{"compound": "Si₄₀O₇₀ model of amorphous SiOₓ with x = 1.75", "system": "reaction Si-O + HBr → Si-Br + H-O of one molecule with one Si-O bond, for cleavage of one representative 1.63 Å bond between the attacked Si, bound to 3 O and 1 Si, and the leaving O, bridging 2 Si at 147°", "method": "r2SCAN+rVV10", "remark": "not checked against measurements; the glass is a bond-switching model", "energy of the molecule beside the bond before it reacts (relative to the free gas and the empty glass) [eV]": 0.79}